Calculated properties

## interstitial H near the interface of amorphous HfO2 on amorphous In2O3, 3.4 Å into the amorphous HfO2 from interface 1, bonded to 1 O at charge +1, bonded to 2 Hf at charge -1
HSE06 results
remark: one site in one model; a metastable level; not converged with the cell's size; its depth differs with its charge; this method missed its lab check
transition level above valence band of amorphous In2O3 (0/-1): 0.65 eV
transition level below conduction band of amorphous In2O3 (0/-1): 1.39 eV
transition level above valence band of amorphous HfO2 (0/-1): 0.92 eV
transition level below conduction band of amorphous HfO2 (0/-1): 4.63 eV